Simulation summary

Within DFT-r2SCAN, interstitial H near the interface of Al2O3 on As-terminated In0.5Ga0.5As(001) (0.3 Å into the amorphous Al2O3 from interface 2, the lower As-terminated (001) face of In0.5Ga0.5As against Al2O3, bonded to 1 O at charge +1, bonded to 2 Al at charge -1) (remark: one site in one model; shallow levels aren't counted; includes a wider rearrangement of the stack) is found to have a thermodynamically stable charge state for all Fermi levels in the In0.5Ga0.5As gap of 1 e.